Computed values

Compound	Symmetry	Theory	Magnetic moment [μ_B/atom]
Ba2SrVO5	I4/mcm	PBE+U	0.00
Ag2MnO2F	P-3m1	PBE+U	0.66